First-principles data

[r2SCAN on HSE06 geometries] diamond cubic silicon in Fd-3m, hafnium at an interstitial site, charge +2, spin 1, about C3v symmetry, nucleus: Si with 4 Si at 2.35 to 2.36 Å, 4.53 Å from the atom with the most spin, mean of 6 alike (remark: the ground state is unsure; the isotropic part lacks core polarization): isotropic ²⁹Si hyperfine coupling a = -9.42 MHz, axial ²⁹Si hyperfine coupling b (A∥ = a + 2b) = -0.18 MHz